[hybrid DFT (HSE06)] orthorhombic Pb5Ge4Sn (Imm2, #44): calculated energy band gap = 0.00 eV
[DFT (PBEsol)] orthorhombic antimony(III) oxide (Pccn, #56), uniaxial strain ε = -0.75% along [001]: first-shell Sb bond distance (max.) = 2.066 Å, mean transverse strain ε_trans = 0.133 %